Compound & Space group & System & Functional & Remark & Result \\
\hline
a-InGaZnO$_{4}$ functionalized with OH at 6.9 groups/nm² & - & O atom (in Cl2HHfO; bonded to H and Hf, and to Ga of the surface; donating an H bond to O) of the adsorbed product of the step O-HfCl3* + H2O → O-HfCl2(OH)* + HCl (earlier: HfCl4 binds at O-H and loses Cl as HCl), at a coverage of 0.86/nm² & HSE06 ΔSCF on r2SCAN+rVV10 geometries & not checked against measurements; one small patch, and a learned potential made the glass; the surface is metastable, as it has a lower form; the product may have lower forms & core-level O 1s binding-energy shift (relative to O bonded to 2 H in gaseous H2O) -4.04 eV \\
the aqueous cleavage of the Si-O bond of SiF3-OSiH3 (a cluster model of SiO2) by H3PO4 & - & 3 further explicit waters, etchant at 1 mol/L, associative path & ωB97M-V/SMD//B3LYP-D4 & this method missed its lab check & Gibbs energy of the first intermediate relative to the separated reactants (adduct, 25 °C) 10.6 kJ/mol \\
SiC & F$\bar{4}$3m & C-site O in the core of the 90° C-core Shockley partial, Burgers vector 1/6⟨112⟩, line along ⟨110⟩, glide plane (111), core structure: glide set, with the double-period reconstruction, one defect per 12.3 Å of line & DFT (r2SCAN) & - & distance from O to its nearest atom (at the core, charge 0) 1.73 Å; Löwdin charge of O (at the core, charge 0) -0.73 e; distance of its best site from the core's centre (charge 0) 0.3 Å; excess Voronoi volume of its best site in the clean core (charge 0) -5.6 % \\
Ni$_{3}$Si & Pm$\bar{3}$m & L12, pulled along [111], free to relax laterally and in shear & DFT (r2SCAN) & past the first instability in r2SCAN & shortest Ni-Ni distance (among the unstrained crystal's neighbours, at the highest stress) 2.38 Å; longest Ni-Ni distance (among the unstrained crystal's neighbours, at the highest stress) 2.76 Å; shortest Ni-Si distance (among the unstrained crystal's neighbours, at the highest stress) 2.38 Å; longest Ni-Si distance (among the unstrained crystal's neighbours, at the highest stress) 2.76 Å \\
amorphous In-Ga-Zn oxide (In:Ga:Zn = 10:1:1) & - & In atom (bonded to 5 O; 3.65 Å from the defect) at an O vacancy with one H 3.3 Å away (charge -1; as H on metal; the missing O was bonded to 2 Ga and 1 Zn; the metals nearest to the vacant site are Ga at 1.6 Å, In at 2.0 Å, Ga at 2.2 Å, Zn at 3.3 Å and In at 3.7 Å) & HSE06 on r2SCAN geometries & such values missed their lab check, which had only other elements; a learned potential made the glass; it may ionize in a larger cell; metals trap two of the electrons, and in HSE06 such forms are almost never as stable as charge +1; includes a lasting rearrangement of the glass & quadrupole coupling C_Q of ¹¹⁵In 312 MHz \\
α-quartz SiO$_{2}$(0001) surface at a geminal hydroxyl coverage of 9.7 nm⁻² & - & C atom (in C2H6Al; bonded to 3 H and Al; one of 2 alike) of the adsorbed product of the step O-H* + AlMe3 → O-AlMe2* + CH4, at a coverage of 0.70/nm² & PBEsol ΔSCF on r2SCAN+rVV10 geometries & not checked against measurements; the product may have lower forms & core-level C 1s binding-energy shift (relative to C bonded to 3 H and Al in gaseous AlMe3) -0.88 eV \\
HfZrO4 & Pc & Al on Zr's site next to Y on Zr's site, polar orthorhombic phase, Hf and Zr in alternate (001) planes, charge -1, spin 1/2, about C1 symmetry, nucleus: Al with 6 O at 1.91 to 2.01 Å, part of the defect, 1.91 Å from the atom with the most spin & r2SCAN on HSE06 geometries & this charge is never the stable one & quadrupole coupling eQVzz/h of ²⁷Al -3.95 MHz; net spin on the atom (in its Voronoi cell) -0.010 electrons \\
Zn diffusion along the Σ3 (112)[1-10] symmetric tilt grain boundary in bcc Mo & - & - & DFT-PBEsol & the same calculation in r2SCAN missed its lab check & energy of the substitutional Zn above the most stable state of Zn there 0.00 eV; energy of the pair of substitutional Zn and a vacancy on Mo sites above the most stable state of Zn there 2.55 eV \\
Mn_Co at the Si-terminated CoSi$_{2}$(111)/Ta-terminated WC-type TaN(0001) coincidence interface & - & 0.86 nm² of interface per solute atom, surface cell ratio 7:12, relative rotation 10.9°, residual TaN strain -2.2% / -2.2% & DFT (r2SCAN) & not checked against measurements; an idealized interface, with no sites tried inside the TaN; the conductor would break within itself first & free-surface segregation energy from a substitutional site in bulk CoSi2 (negative if bound) (solute on the TaN fracture surface) 0.08 eV \\
gas-phase reaction MoO2(acac)2 + C6H5OH → MoO(OC6H5)(acac)2(OH) & - & second reactant: a molecular model of a phenolic hydroxyl; surface modeled: an oxidised carbon mask, or a resist; acac: acetylacetonate & ωB97X-V & - & Hirshfeld charge on the Mo in the product 1.00 e \\
amorphous In-Ga-Zn oxide (In:Ga:Zn = 2:3:1) & - & O atom (bonded to 2 Ga and 1 Zn; 3.17 Å from the defect) at an O vacancy with one H 4.2 Å away (charge -1; as H on metal; the missing O was bonded to 2 In and 2 Ga; the metals nearest to the vacant site are In at 1.6 Å, Zn at 1.8 Å, Ga at 1.9 Å, Ga at 3.1 Å and Ga at 3.6 Å) & DFT (r2SCAN) & not checked against measurements; a learned potential made the glass; it may ionize in a larger cell; metals trap two of the electrons, and in HSE06 such forms are almost never as stable as charge +1; without the cell's charged background, about 0.2 eV higher per unit of positive charge; with the core hole its sign may differ & initial-state O 1s binding-energy shift (relative to its element's mean in the defect-free film) -0.21 eV; initial-state O 1s binding-energy shift (relative to the same atom without the defect) -0.23 eV \\
amorphous In-Zn oxide (In:Zn = 2:1) & - & O vacancy with one H 2.7 Å away (charge 0; as H on metal; the missing O was bonded to 3 In; the metals nearest to the vacant site are In at 1.7 Å, Zn at 2.4 Å, In at 2.5 Å, Zn at 2.5 Å and Zn at 3.2 Å) & DFT (r2SCAN) & not checked against measurements; a learned potential made the glass; the structure isn't a minimum in HSE06; it may ionize in a larger cell; this form is never the stable one in HSE06 & standard deviation of the whole ESR pattern from In, Ga and H hyperfine splittings 346.0 mT; standard deviation of the whole ESR pattern from In, Ga and H hyperfine splittings (without the nucleus that adds most) 16.2 mT; participation ratio of the spin (as a share of a cell of about 170 atoms) 0.040 \\
Al$_{2}$O$_{3}$ on (0001) GaN & - & O atom (bonded to 2 Al at 1.75 to 1.85 Å and 1 Ga at 1.96 Å; 3.9 Å from the defect's centre; 1.1 Å into the amorphous Al2O3 from the interface at the Ga face (0001) of GaN) at an N vacancy (charge +3; 1.5 Å into the GaN from the interface at the Ga face (0001) of GaN) in a stack & HSE06 ΔSCF & atoms' shifts narrowly missed their lab check; one small model of the interface; the glass has partly ordered; includes a wider rearrangement of the stack; atoms move off their sites & core-level O 1s binding-energy shift (relative to the same atom without the defect) 1.87 eV \\
unsupported (011) nanosheet comprising 8 cationic layers of orthorhombic Pca21-ZrO$_{2}$ & - & c as the polar axis, 3 surface oxygen exchanged one-for-one for NH on each side per 38 Å² cell & r2SCAN+rVV10 & not checked against measurements; the bare film is only metastable; sensitive to the arrangement of H & change in ionisation energy from the bare film (from the bulk band edge, mean of both faces) -0.89 eV \\
a free-standing (100) film of 6 cation layers cut from polar orthorhombic (Pca21) Hf0.5Zr0.5O2 & - & polar axis c, Hf and Zr in alternate planes, 1×2 cell, bare, doped with 1 Ta for Hf and 1 N for O per 51 Å² cell, dopants in the middle layers & r2SCAN+rVV10 & not checked against measurements; the doped film is only metastable & mean effective coordination number of Ta 5.6; mean bond length of Ta 2.020 Å; mean Bader charge of Ta 2.86 e; mean number of cations bound to N 4; mean bond length of N 2.150 Å; mean Bader charge of N -1.61 e \\
IrO$_{2}$ & P4$_{2}$/mnm & B at a vacancy trap on the Ir sublattice, B coordinated by 3 O, vacancy formation energy included, referenced to α-rhombohedral B and elemental Ir & DFT (r2SCAN) & not checked against measurements & solution energy (without zero-point energy) -1.46 eV \\
TaC & Fm$\bar{3}$m & random distribution of Cu on the Ta sublattice, concentration 6% on the tantalum sublattice, 2.9 per 100 sites overall, frozen ions, orientationally averaged & r2SCAN + Kubo-Greenwood on PBEsol geometries & - & residual resistivity 33.0 μΩ cm; residual resistivity per defect concentration 11 μΩ cm per % of sites \\
Pt(111) (clean surface) & - & ordered monolayer of the phosphonic acid C12H11O3P (R-PO(OH)2 → RPO3H* + ½ H2, R = biphenyl-4-yl), surface density 4.28 molecules per nm², 2 in each cell & optB88-vdW on rev-vdW-DF2 geometries & not checked against measurements; noisy by about 0.05 eV & work function of the uncoated surface 5.99 eV \\
gas-phase [Cu(iPr-amd)] + NH$_{2}$ ⟶ [Cu(CH$_{3}$CH(CH$_{3}$)NC(CH$_{2}$)NCH(CH$_{3}$)CH$_{3}$)] + NH$_{3}$ & - & iPr-amd: N,N'-diisopropylacetamidinate & r2SCAN-D4//ωB97X-D3(BJ) & the same calculation in ωB97M-V missed its lab check on activation energies; the saddle lies below the separated products & activation enthalpy at 298 K (from separated reactants, doublet path) -54.6 kJ/mol \\
rutile SnO$_{2}$ & P4$_{2}$/mnm & $\mathrm{N_{O}}$–$\mathrm{N_{O}}$ center, charge 0, spin 1, about C2h symmetry, nucleus: N with 3 Sn at 2.10 to 2.11 Å, part of the defect and with the most spin, mean of 2 alike & hybrid DFT (HSE06) & - & isotropic ¹⁴N hyperfine coupling a 15.4 MHz; axial ¹⁴N hyperfine coupling b (A∥ = a + 2b) 20.7 MHz; quadrupole coupling eQVzz/h of ¹⁴N 4.35 MHz; field-gradient asymmetry η 0.11; net spin on the atom (in its Voronoi cell) 0.938 electrons; net s spin on the atom (in its PAW sphere) 0.023 electrons \\
rutile GeO2 & P42/mnm & W on Ge's site, net spin 1 μB at charge +1 and 2 μB at charge 0 & DD-r2SCAN + one-dimensional multiphonon theory with HSE06 coupling & other routes probably dominate; depends on where the coupling is taken; such values missed their lab check badly, and real capture can be far faster & direct multiphonon capture cross-section at 300 K (electron capture at charge +1) 1.6e-18 cm² \\
H$_{3}$PO$_{4}$-mediated Si–N bond breaking with H$_{3}$O⁺ participation in the Si(NH$_{2}$)$_{3}$-NH$_{2}$ cluster model of SiN_x in aqueous media & - & 3 extra explicit H2O, [preassociated etchant] = 1 M, associative mechanism & LC-ωPBE-D3(BJ)/SMD//B3LYP-D4 & this method missed its lab check & Gibbs energy of the third transition state relative to the separated reactants (Si-O forms, 25 °C) -91.3 kJ/mol; Gibbs energy of the fifth intermediate relative to the separated reactants (adduct, 25 °C) -199.7 kJ/mol \\
β-phase Si$_{3}$N$_{4}$ (10$\bar{1}$0) surface with areal densities of 4.5 NH$_{2}$/nm² and 4.5 NH/nm² & - & band of the twist of NH2 bonded to Hf and Si (mixed with the wag of NH2 bonded to Hf and Si; rock of CH3 bonded to N; one mode per cell) at the reacting site after the step N-H* + Hf(NMe2)4 → N-Hf(NMe2)3* + HNMe2, 1.3 nm² supercell & DFT-PBEsol & such values missed their lab check in r2SCAN+rVV10; the product may have lower forms & harmonic wavenumber 1076 cm-1 \\
gas-phase dissociative ionization e⁻ + PtHMe(cod) → PtH(cod) + CH3⁺ + 2 e⁻ & - & cod: 1,5-cyclooctadiene & B2GP-PLYP-D3(BJ)//ωB97X-D3(BJ) & not checked against measurements & thermochemical threshold energy at 0 K 12.88 eV \\